Simulation summary

bare Ir(111), ordered monolayer of the carboxylic acid C9H18O2 (R-COOH → RCOO* + ½ H2, R = octyl), 5.24 molecules per nm², 1 per cell by r2SCAN+rVV10 on rev-vdW-DF2 geometries (remark: not checked against measurements; a thicker slab probably binds a little more strongly) -> reaction energy per molecule (from the uncoated surface and the gas, negative if favourable) -1.49 eV
uncoated beta-Ga2O3(010), ordered monolayer of the phosphonic acid C18H39O3P (R-PO(OH)2 → RPO3H* + H*, R = octadecyl, H* on a surface anion), 2.91 molecules/nm², 2 per cell by rev-vdW-DF2 (remark: not checked against measurements; the uncoated surface has a lower, rebuilt form; protons moved, so the layer isn't quite the equation's product; includes a rearrangement of the surface) -> reaction energy per molecule (from the uncoated surface and the gas, negative if favourable) -5.13 eV, reaction energy per area (from the uncoated surface and the gas, negative if favourable) -14.9 eV/nm²
clean AlN(10-10), ordered monolayer of the carboxylic acid C12H25NO2 (R-COOH → RCOO* + H*, R = 11-aminoundecyl, H* on a surface anion), 2.59 molecules/nm², 2 per cell by rev-vdW-DF2 (remark: not checked against measurements) -> reaction energy per molecule (from the uncoated surface and the gas, negative if favourable) -5.38 eV, reaction energy per area (from the uncoated surface and the gas, negative if favourable) -13.9 eV/nm²
bare tetragonal SrTiO3(001), TiO2-ended, ordered monolayer of the phosphonic acid C10H6F17O3P (R-PO(OH)2 → RPO3H* + H*, R = 1H,1H,2H,2H-perfluorodecyl, H* on a surface anion), 1.65 molecules per nm², 1 per cell by r2SCAN+rVV10 on rev-vdW-DF2 geometries (remark: not checked against measurements) -> reaction energy per molecule (from the uncoated surface and the gas, negative if favourable) -4.27 eV
bare Ni(111), ordered monolayer of the phosphonic acid C11H26NO3P (R-PO(OH)2 → RPO3H* + ½ H2, R = 11-aminoundecyl), 3.85 molecules per nm², 1 per cell by r2SCAN+rVV10 on rev-vdW-DF2 geometries (remark: not checked against measurements) -> reaction energy per molecule (from the uncoated surface and the gas, negative if favourable) -2.77 eV, work function of the uncoated surface 5.00 eV
rutile TiO2, clean (110) surface, ordered monolayer of the phosphonic acid C11H25O3P (R-PO(OH)2 → RPO3H* + H*, R = undecyl, H* on a surface anion), 3.49 molecules/nm², 2 per cell by r2SCAN+rVV10 on rev-vdW-DF2 geometries (remark: not checked against measurements; sensitive to the slab's thickness; protons moved, so the layer isn't quite the equation's product) -> reaction energy per molecule (from the uncoated surface and the gas, negative if favourable) -3.45 eV
bare Pt(111) substrate, ordered monolayer of the amine C4H11N (R-NH2 → RNH2*, R = butyl), 3.75 molecules/nm², 1 per cell by optB88-vdW on rev-vdW-DF2 geometries (remark: not checked against measurements) -> reaction energy per molecule (from the uncoated surface and the gas, negative if favourable) -1.48 eV